fcc Ta
functional: AM05
remark: doubtful: it includes the strain energy of another functional's geometry
total energy with respect to the Pm-3n structure: 228.4 meV atom⁻¹